Calculated properties

[r²SCAN+rVV10] polar Pca2₁ ZrO₂ containing Sc on 6.25% of cation sites together with compensating O-site vacancies on 1.56% of O sites, (111) film, equibiaxial strain -1%, one SQS realization, cell contents Zr₃₀Sc₂O₆₃: Q_Bader(Sc), mean = 2.11 e, Q_Bader(Zr), mean = 2.69 e, Q_Bader(O), mean = -1.35 e
[HSE06 ΔSCF on r²SCAN+rVV10 geometries] a-SiO₂ (4.1 OH/nm²), C atom (in a molecule with no bond to the surface; bonded to O and 2 C) of intact adsorbed acetone, θ = 0.69 nm⁻² (remark: not checked against measurements; one small patch, and a learned potential made the glass; the surface is metastable, as it has a lower form; at best metastable, as a reacted form is lower; less sure, as electrons probably drifted into a level that the hole pulls down): core-level C 1s binding-energy shift (relative to C bonded to O and 2 C in gaseous acetone) = 0.59 eV
[ωB97M-V with measured sublimation enthalpies] reaction Mo(C6H6)(CO)3(g) + 3/2 H2O2(g) → Mo(s) + C6H6(g) + 3 CO2(g) + 3/2 H2(g) (remark: this method missed its lab check): change in enthalpy on reaction, ΔH, at 298 K = -6.35 eV
[optB88-vdW//rev-vdW-DF2] SiHOH on Si-terminated Mo₅Si₃(110) (remark: the same calculation in rev-vdW-DF2 missed its lab check): formation energy E_f with respect to gaseous H₂O, SiH₄ and H₂ = -1.62 eV
[r²SCAN+rVV10] vacuum-separated HfO₂ (011) slab containing 8 cation planes and constructed from the non-centrosymmetric orthorhombic structure (space group Pca2_1), polarization axis c, -3% applied biaxial strain, 1 OH⁻ bound to the positively poled surface and as many H⁺ to the negatively poled one per 35 Å² cell (remark: not checked against measurements; it may have no barrier to the lower form; only metastable): vertical distance from cation layer 1 to cation layer 2, counted from the surface with positive bound charge = 1.451 Å, vertical distance from cation layer 2 to cation layer 3, counted from the surface with positive bound charge = 2.001 Å, vertical distance from cation layer 3 to cation layer 4, counted from the surface with positive bound charge = 1.785 Å, vertical distance from cation layer 4 to cation layer 5, counted from the surface with positive bound charge = 1.857 Å, vertical distance from cation layer 5 to cation layer 6, counted from the surface with positive bound charge = 1.803 Å, vertical distance from cation layer 6 to cation layer 7, counted from the surface with positive bound charge = 1.891 Å
[DFT-PBEsol] TiO₂ in the rutile structure with Y on 2 of the Ti sites and 1 O site left vacant in 8 formula units, lowest arrangement found, (110) film clamped to the lattice of SnO2, space group Imm2 (remark: not checked against measurements; for one orientation of the dopants): strain energy relative to the unstrained cell = 29.0 meV per formula unit, average biaxial stress (+ tensile, − compressive) = 6.5 GPa, in-plane misfit strain from the basal lattice constant (tensile positive) = 0.45 %, in-plane film strain due to the mismatch in c (positive if tensile) = 2.93 %
[rev-vdW-DF2] the reaction CH2CHC* + O* → CHCHC* + OH* on Ir(211) (remark: this method missed its lab check): activation energy relative to the separately adsorbed reactants = 1.60 eV
[HISS] molecular O₂ at an interstitial site in a-InGaZnO₄ with a reduced density of 5.53 g/cm³, site next to a void, relaxing at q = 0 to triplet O₂ with one O–Zn bond of 2.38 Å and no metal bond on the other O (remark: a learned potential made the glass; not checked against measurements, and a related check on crystals missed; one site in one model): (2-/0) defect level below the bottom of the conduction band = 0.77 eV, (-/0) defect level below the bottom of the conduction band = 1.00 eV, (2-/-) defect level below the bottom of the conduction band = 0.54 eV